Simulation summary

We ran GGA-PBEsol on the (10-11) surface of TiO2 in P3121 (7.8 Å film) and found that its ionization potential is 7.9 eV. Experimentally, TiO2 (anatase, I41/amd) has an ionisation energy of 7.3 eV (valence band maximum relative to vacuum).
We ran HSE06@PBE on the (100) facet of Zn2MgTe3 in Imm2, No. 44 (10.9 Å slab) and found that its computed smallest direct gap is 2.761 eV.
We ran PBE+D3 on GeSi2N4 in P21/m and found that its computed band gap is 3.7 eV.
When HfTi2N3 in P-3m1 is calculated with GGA-PBEsol, the density of states within about 0.4 eV of the Fermi level is 0.363 states/eV per atom.